Calculated properties

Crystal, Symmetry, System, measured, Theory, Remark, Result
chalcopyrite CuInSe2, "I-42d, No. 122", +1% biaxial strain in the (110) plane, "unstrained CuInSe2 (chalcopyrite, I-42d): a = 5.773, c = 11.55 Å (300 K), density = 5.77 g/cm³", PBE, -, unit cell dimension a 5.878 Å; unit-cell edge length c 11.94 Å; ρ 5.417 g cm⁻³; average distance from each atom to its closest neighbor 2.507 Å; shortest In–neighbor distance in the first coordination shell 2.663 Å; largest In–ligand distance in the first coordination shell 2.671 Å
cubic As2 Ni1, "Pa-3, No. 205", on the lattice of PtAs2, -, r2SCAN, without LO-TO splitting, top zone-centre optical mode 230 cm⁻¹
rhombohedral Ba1 Ca1 Cl2 F2, "R3m, No. 160", -, -, PBEsol, doubtful, direction-averaged hole mass mh (harmonic mean) 4.118 m_0
LaNi3Pb2, P6/mmm, -, -, PBE, -, cell volume per atom 20.3 Å³/atom